Computed values

- orthorhombic PdSe2, point defect Va_{Se}^×, 24-atom cell: r2SCAN (remark: doubtful: the average over energy may be far from the value at the Fermi level itself, and can even change the other way) average DOS within approximately ±0.4 eV of the Fermi level 0.604 states/eV per atom
- monoclinic Cs2TiPS in P2/m, point defect Ge_{P}, 1 in 5: PBEsol average DOS within approximately ±0.4 eV of the Fermi level 0.655 states/eV per atom, spin polarisation near the Fermi level 46.52 %, cell spin magnetic moment 5.955 μ_B, max. atomic spin moment m_s 0.901 μ_B
- NbP in P-6m2: PBE average DOS within approximately ±0.4 eV of the Fermi level 0.301 states/eV per atom
- HfZrCN in P3m1: r2SCAN average DOS within approximately ±0.4 eV of the Fermi level 0.289 states/eV per atom
- trigonal ordered Zr0.5Ti0.5N in P3m1, point defect W_{Zr}, 1 in 9: PBEsol average DOS within approximately ±0.4 eV of the Fermi level 0.332 states/eV per atom
- B2 CoFe in Pm-3m, Cr substituting for Fe, 1 in 16: r2SCAN average DOS within approximately ±0.4 eV of the Fermi level 0.367 states/eV per atom, spin polarisation near the Fermi level -10.65 %, cell spin magnetic moment 75.14 μ_B, max. atomic spin moment m_s 3.044 μ_B
- TiPt2S2Se4 in P3m1: optB88-vdW average DOS within approximately ±0.4 eV of the Fermi level 0.289 states/eV per atom
- tetragonal LiNiO2 in I41/amd: PBE average DOS within approximately ±0.4 eV of the Fermi level 0.377 states/eV per atom